{"compound": "LaFeTi2O6", "space_group": "No. 121", "method": "PBEsol", "density of states within about 0.2 eV of the Fermi level [states/eV per atom]": 0.511, "spin polarisation near the Fermi level [%]": -59.81, "largest spin moment on one atom [μB]": 3.364}
{"compound": "Lu2ScCd9", "space_group": "P-3m1", "method": "PBE", "density [g/cm³]": 8.436, "mean distance to the nearest neighbour [Å]": 3.167, "lattice constant a [Å]": 6.387, "lattice constant c [Å]": 7.836, "mean distance from the Cd site to its 12 nearest neighbours [Å]": 3.196}